Calculated properties

| Crystal | Space group | Method | Wavenumber of the highest-lying longitudinal polar phonon [cm⁻¹] |
|---|---|---|---|
| YPSe2S2 | P-1 | r2SCAN and r2SCAN+rVV10 | 545 |